Simulation summary

HSE run on C in Fd-3m, Al on C's site next to Be on C's site, charge +1, spin 1, about C3v symmetry, nucleus: Be with 6 C at 1.66 to 1.85 Å and 1 Al at 1.94 Å, part of the defect, 3.46 Å from the atom with the most spin finished: smallest-magnitude principal ⁹Be hyperfine value = 0.67 MHz, principal hyperfine value of Be-9, middle in magnitude = 0.67 MHz, largest-magnitude principal ⁹Be hyperfine value = 0.82 MHz
HSE run on 4H-CSi, B–Be complex (B(C)–Be(Si)), 4H polytype, charge 0, spin 1/2, on the hexagonal site of Si and the quasi-cubic site of C, about Cs symmetry, nucleus: Be with 3 C at 1.77 to 1.82 Å, part of the defect, 2.44 Å from the atom with the most spin (remark: this charge is never the stable one; probably depends on the cell's size) finished: smallest-magnitude principal ⁹Be hyperfine value = 0.59 MHz, principal hyperfine value of Be-9, middle in magnitude = 2.39 MHz, largest-magnitude principal ⁹Be hyperfine value = 2.81 MHz